Within DFT-r2SCAN, the hcp Ru(0001) / 3 atomic planes of Ta-terminated rock-salt TaN(111) / hcp Ru(0001) junction (listed from the bottom up, matched at 4:3:4 surface cells, strained by up to 0.3%, each crystal's close-packed rows turned from the last one's by 30° then 30°) (remark: this method missed its lab check; an idealized interface) is found to have a work of adhesion per unit area of the upper Ru to the TaN of 5.99 J/m².
the BCC Mo(110) to CsCl-type ScAl(110) contact (layers listed bottom to top, 9:4 commensurate supercell, up to 0.4% strain, close-packed directions misaligned by 19° between successive crystals) was studied in DFT-r2SCAN (remark: this method missed its lab check; an idealized interface), where its work of adhesion between bottom Mo and top ScAl equals 3.53 J/m².
Within DFT-r2SCAN, the junction of face-centered cubic copper (111) with PtSi(010) in the MnP structure (layers listed bottom to top, 24:4 commensurate supercell, up to 1.2% strain, close-packed directions misaligned by 8° between successive crystals) (remark: this method missed its lab check; an idealized interface) is found to have a work of adhesion between bottom Cu and top PtSi of 2.51 J/m².
Within DFT-PBEsol, the fcc Cu(111) / 2 atomic planes of bcc W(110) / fcc Cu(111) junction (listed from the bottom up, matched at 9:7:9 surface cells, strained by up to 1.7%, each crystal's close-packed rows turned from the last one's by 7° then 7°, the two leads aligned) (remark: the same calculation in r2SCAN missed its lab check; an idealized interface) is found to have a Wad (W/upper Cu) of 3.97 J/m².
the CsCl-type RhAl(110) / C11b WSi2(110) junction (layers listed bottom to top, 11:8 commensurate supercell, up to 2.1% strain, close-packed directions misaligned by 13° between successive crystals) was studied in DFT-PBEsol (remark: the same calculation in r2SCAN missed its lab check; an idealized interface), where its work of adhesion between RhAl (bottom) and WSi₂ (top) equals 3.17 J/m².
the bcc Mo(110)/TaN(111)/bcc Mo(110) junction with 7 atomic layers of N-terminated rock-salt TaN (bottom-to-top order, 6:5:6 commensurate interface supercell (surface cells per layer), max. strain 0.9%, layer-to-layer twist of close-packed rows 19°, then 19°) was studied in RPBE (remark: the same calculation in r2SCAN missed its lab check; an idealized interface), where its work of adhesion per unit area of the upper Mo to the TaN equals 1.92 J/m².
Within DFT-r2SCAN, the bcc-W(110)/B1-TiN(001)/bcc-W(110) trilayer with 2 atomic layers of TiN (bottom-to-top order, 15:12:15 commensurate interface supercell (surface cells per layer), max. strain 2.2%, layer-to-layer twist of close-packed rows 8°, then 8°) (remark: this method missed its lab check; an idealized interface) is found to have a work of adhesion per unit area of the upper W to the TiN of 2.16 J/m².
Within DFT-PBEsol, the hcp Ru(0001) / 12 atomic planes of O-terminated rutile RuO2(100) / hcp Ru(0001) junction (stacking listed from the bottom, 12:5:12 coincidence supercell, up to 3% strain, close-packed rows aligned) (remark: the same calculation in r2SCAN missed its lab check; an idealized interface; a layer is distorted or partly rebuilt; a lower structure may exist) is found to have a work of adhesion per unit area of the upper Ru to the RuO₂ of 2.51 J/m².
Within RPBE, the hcp Ru(0001) / 3 atomic planes of N-terminated rock-salt TiN(111) / fcc Rh(111) junction (bottom-to-top order, 9:7:9 commensurate interface supercell (surface cells per layer), max. strain 1.4%, layer-to-layer twist of close-packed rows 19°, then 19°) (remark: the same calculation in r2SCAN missed its lab check; an idealized interface) is found to have a Dupré work of adhesion WA between TiN and the Ru beneath it of 2.31 J/m² and a work of adhesion per unit area of the upper Rh to the TiN of 1.09 J/m².
Within DFT-r2SCAN, the Ir2Si-terminated MnP-type IrSi(101) / 4 atomic planes of hcp Ru(0001) / Ir2Si-terminated MnP-type IrSi(101) junction (lowest layer first, 2D unit cells matched 3:12:3, largest strain 2.8%, close-packed atomic rows parallel, two aligned leads) (remark: this method missed its lab check; an idealized interface; a lower structure may exist) is found to have an ideal work of adhesion between the ruthenium layer and the IrSi above it of 3.81 J/m².
Within DFT-r2SCAN, the L12 Al3Sc(111) / 4 atomic planes of W2N (fcc metal with ordered N in half of its octahedral holes)(001) / L12 Al3Sc(111) junction (listed from the bottom up, matched at 3:5:3 surface cells, strained by up to 3.1%, close-packed rows parallel, the two leads twinned) (remark: this method missed its lab check; an idealized interface) is found to have a work of adhesion between the W₂N and the upper Al₃Sc of 2.73 J/m².
the Ti-terminated C49 TiSi2(010) / 4 atomic planes of hcp Ru(0001) / Ti-terminated C49 TiSi2(010) junction (bottom-to-top order, 6:12:6 commensurate interface supercell (surface cells per layer), max. strain 2.4%, layer-to-layer twist of close-packed rows 13°, then 13°) was studied in RPBE (remark: the same calculation in r2SCAN missed its lab check; an idealized interface), where its ideal work of adhesion between the ruthenium layer and the TiSi₂ above it equals 3.36 J/m².
the coincidence interface of Al(111) with Al-terminated α-Al2O3(0001) (3:1 supercell match, relative rotation 30°, with the strain (2.8% and 2.8%) applied to Al₂O₃) was studied in RPBE (remark: the same calculation in r2SCAN missed its lab check; an idealized interface), where its work of adhesion equals 0.50 J/m² and its interfacial work of separation, each face keeping its own interfacial atoms equals 1.01 J/m².
Within RPBE, the MnP-type NiSi(010) / 7 atomic planes of Ta-terminated rock-salt TaN(111) / MnP-type NiSi(010) junction (listed from the bottom up, matched at 3:10:3 surface cells, strained by up to 2.3%, each crystal's close-packed rows turned from the last one's by 7° then 7°) (remark: the same calculation in r2SCAN missed its lab check; an idealized interface; a lower structure may exist) is found to have a work of adhesion between the TaN and the upper NiSi of 3.62 J/m².
Within DFT-PBEsol, the coincidence interface of tetragonal WSi2(110) with Ta-terminated WC-type TaN(0001) (4:9 supercell match, relative rotation 0.2°, with the strain (3.1% and 2.3%) applied to TaN) (remark: the same calculation in r2SCAN missed its lab check; an idealized interface) is found to have a work of adhesion of 4.96 J/m².
hcp ruthenium(0001) / CrB-structured ZrAl(001) (layers listed bottom to top, 8:3 commensurate supercell, up to 2.8% strain, close-packed directions misaligned by 9° between successive crystals) was studied in DFT-PBEsol (remark: the same calculation in r2SCAN missed its lab check; an idealized interface), where its work of adhesion between bottom Ru and top ZrAl equals 4.52 J/m².